| crystal | case | functional | remark | result |
|---|---|---|---|---|
| single Ga-for-Ru substitution in the terminating Al/Ru plane of RuAl(110) | - | RPBE on rescaled rev-vdW-DF2 geometries | the same calculation in rev-vdW-DF2 missed its lab check on pure metals | substitution energy of Ga for Ru (Ga referenced to gas-phase GaH3 minus 3/2 H2, Ru to solid Ru) -2.00 eV; solute segregation energy (zero at the corresponding site 4.2 Å deep, negative where this site is more stable) -1.44 eV |
| C in place of one Ni atom 1.6 Å below the Ni/Si-terminated NiSi(010) surface | axes b < a < c, C relaxes off the site | RPBE on rescaled rev-vdW-DF2 geometries | the same calculation in rev-vdW-DF2 missed its lab check on pure metals | substitutional defect formation energy E_f (μ_C from gas-phase CH4 minus 2 H2, μ_Ni from the ferromagnetic elemental solid) 3.58 eV; solute segregation energy (zero at the corresponding site 5.0 Å deep, negative where this site is more stable) -1.21 eV |
| P in place of one Ti atom 4.5 Å below the Si-terminated C49-TiSi2(021) surface | axes a < c < b, P relaxes off the site | RPBE on rescaled rev-vdW-DF2 geometries | the same calculation in rev-vdW-DF2 missed its lab check on pure metals; the real surface would probably be partly covered by its own adatoms; metastable, as a structure with a displaced host atom lies over 1 eV lower | substitution energy of P for Ti (P referenced to gas-phase PH3 minus 3/2 H2, Ti to solid Ti) 4.51 eV |
| one substitutional aluminum atom on the molybdenum sublattice 4.6 Å beneath the Mo/Si-terminated (110) facet of tetragonal-phase MoSi2 | - | r2SCAN+rVV10 on rescaled rev-vdW-DF2 geometries | the same calculation in rev-vdW-DF2 missed its lab check on pure metals | substitution energy E_sub (Al on the Mo site, elemental solid reference states) 3.51 eV |
| arsenic incorporated at one Al lattice site 1.1 Å beneath the Al3Ti(110) surface (Al-terminated) | - | rev-vdW-DF2 | this method missed its lab check on pure metals | substitution energy of As for Al (As referenced to gas-phase AsH3 minus 3/2 H2, Al to solid Al) -1.32 eV; solute segregation energy (zero at the corresponding site 4.0 Å deep, negative where this site is more stable) -0.10 eV |
| one Zn dopant at a first-layer Rh lattice site of the Rh(111) slab | - | BEEF-vdW on rescaled rev-vdW-DF2 geometries | the same calculation in rev-vdW-DF2 missed its lab check on pure metals | substitution energy E_sub (Zn on the Rh site, elemental solid reference states) -1.01 eV; solute segregation energy (zero at the corresponding site 4.3 Å deep, negative where this site is more stable) -0.68 eV |
| W in place of one Mo atom 3.0 Å below the Mo(100) surface | - | rev-vdW-DF2 | this method missed its lab check on pure metals | substitution energy E_sub (W on the Mo site, elemental solid reference states) -0.01 eV; solute segregation energy (zero at the corresponding site 4.6 Å deep, negative where this site is more stable) -0.02 eV |
| In in place of one Si atom 1.9 Å below the Si-terminated NbSi2(10-12) surface | - | rev-vdW-DF2 | this method missed its lab check on pure metals; not fully relaxed | substitution energy of In for Si (In referenced to gas-phase InH3 minus 3/2 H2, Si to solid Si) -0.03 eV; solute segregation energy (zero at the corresponding site 4.1 Å deep, negative where this site is more stable) 0.22 eV |
| I substituting for one Ir atom 4.6 Å beneath the stepped Ir(211) surface | - | BEEF-vdW on rescaled rev-vdW-DF2 geometries | the same calculation in rev-vdW-DF2 missed its lab check on pure metals | formation energy of substitutional I on the Ir site relative to HI(g) − 1/2 H2(g) and Ir(s) 4.54 eV |
| one W dopant at a first-layer Ru lattice site of the Ru(10-10) slab | - | BEEF-vdW on rescaled rev-vdW-DF2 geometries | the same calculation in rev-vdW-DF2 missed its lab check on pure metals | substitution energy E_sub (W on the Ru site, elemental solid reference states) 0.01 eV; solute segregation energy (zero at the corresponding site 4.6 Å deep, negative where this site is more stable) 0.26 eV |
| single hafnium solute atom on a substitutional site 4.1 Å below the (111) surface of copper | - | RPBE on rescaled rev-vdW-DF2 geometries | the same calculation in rev-vdW-DF2 missed its lab check on pure metals | substitution energy E_sub (Hf on the Cu site, elemental solid reference states) 0.27 eV |
| F substituting for one Si atom at a depth of 2.1 Å in Sc-terminated ScSi(010) | axes c < a < b, F relaxes off the site | BEEF-vdW on rescaled rev-vdW-DF2 geometries | the same calculation in rev-vdW-DF2 missed its lab check on pure metals | formation energy of substitutional F on the Si site relative to HF(g) − 1/2 H2(g) and Si(s) 0.17 eV; solute segregation energy (zero at the corresponding site 5.4 Å deep, negative where this site is more stable) -0.16 eV |
| Hf_Si defect 0.6 Å beneath the Ni-terminated (100) surface of δ-Ni2Si | lattice parameters b < a < c | r2SCAN+rVV10 on rescaled rev-vdW-DF2 geometries | the same calculation in rev-vdW-DF2 missed its lab check on pure metals; the clean slab may be magnetic | substitution energy E_sub (Hf on the Si site, elemental solid reference states) 1.14 eV |
| substitutional Sn at the Si site 2.6 Å below the Si-terminated (011) surface of MnP-type RhSi | lattice parameters b < a < c | RPBE on rescaled rev-vdW-DF2 geometries | the same calculation in rev-vdW-DF2 missed its lab check on pure metals | substitutional energy of Sn at the Si site (reference states: crystalline α-Sn and Si) 1.37 eV; solute segregation energy (zero at the corresponding site 4.2 Å deep, negative where this site is more stable) -0.27 eV |
| Hf substituting for one Si atom at a depth of 4.4 Å in Co/Si-terminated CoSi(100) | - | rev-vdW-DF2 | this method missed its lab check on pure metals; the clean slab may be magnetic | substitution energy E_sub (Hf on the Si site, elemental solid reference states) 1.00 eV |
| In in place of one Si atom in the top plane of the Si-terminated CoSi2(111) surface | - | RPBE on rescaled rev-vdW-DF2 geometries | the same calculation in rev-vdW-DF2 missed its lab check on pure metals; the thin clean slab is slightly more stable with its upper planes slid | substitution energy of In for Si (In referenced to gas-phase InH3 minus 3/2 H2, Si to solid Si) -1.36 eV; solute segregation energy (zero at the corresponding site 6.1 Å deep, negative where this site is more stable) -1.70 eV |